At the r2SCAN+rVV10 level, HfTa2TiO8 (P2/m) (at 7.5 GPa) shows a net moment of 0.16 μB per atom.

At the evGW0@r2SCAN level, Tl₄CdHgSi₂Te₈ (P4̄2m) (remark: doubtful) shows an extinction coefficient at 589 nm of 0.565.

At the r2SCAN-L level, B2 cobalt monosilicide (-1.5% (001) biaxial strain) shows a volume of 10.6 Å³ per atom.

At the MACE-MPA-0 (machine-learned potential) level, Ag₂PbSnO₄ (P6̄m2) shows a lowest optical phonon at the zone centre (negative if imaginary) of -49.01 cm⁻¹.

According to r2SCAN, Ca₂CrTaO₆ (C2/m) has a lattice constant a of 9.442 Å, a lattice constant b of 5.486 Å, a lattice constant c of 5.495 Å, a density of 5.854 g/cm³, a mean distance to the nearest neighbour of 2.049 Å and a β of the conventional cell of 125.4 °.

According to SevenNet-0 (machine-learned potential), Pb3Hg4Se2Te5 (R3m) has a volume of 39.3 Å³ per atom.

According to PET-OMat-S (machine-learned potential), K₃SbO₄ (P4̄3n) (-3% (001) biaxial strain) has a volume of 20.6 Å³ per atom.

According to PBEsol, FeCuSi (Cmcm) has a calculated band gap of 0.00 eV.

At the MACE-MPA-0 (machine-learned potential) level, Ba₂HfO₄ (I4/mmm) (+1% (110) biaxial strain) shows a volume of 17.4 Å³ per atom.

At the DD-PBE0 level, CaSiSeO₆ (P312) shows a calculated smallest direct gap of 6.463 eV.

According to HSE12, Mg₃Pd₄Ga₂ (P3̄m1) (-1.2% (0001) biaxial strain) (remark: doubtful) has an energy relative to the unstrained cell of 3.250 meV/atom.

According to TASK, Ga₄Se₃S (P6₃mc) (at a pressure of 4.5 GPa) has a calculated smallest direct gap of 2.399 eV.

According to EAM (force field), TaPd (P4/nmm) (remark: doubtful: it relaxed to a cell whose proportions differ from the given one's by over 8%) has a volume of 17.1 Å³ per atom.

According to PBEsol, LaAg₂Sn₂ (I4/mmm) has a density of states within about 0.2 eV of the Fermi level of 0.267 states/eV per atom.

According to v2-sregTM, Pd₂Sn₃ (P6₃/mmc) (-4.5% (101̄0) biaxial strain) has a density of states within about 0.2 eV of the Fermi level of 0.310 states/eV per atom.

At the HSE06 level, YCu2Sn2 (P4/nmm) shows a calculated band gap of 0.00 eV.